Computed values

LAK on r2SCAN geometries gives a Ga atom (bonded to 4 O at 1.79 to 1.88 Å) in amorphous Ga-Zn-O with Ga:Zn = 2:1 (melt-quench model no. 7, without defects) (remark: such values missed their lab check; a learned potential made the glass) a quadrupole interaction constant C_Q of the ⁷¹Ga nucleus of 18.6 MHz.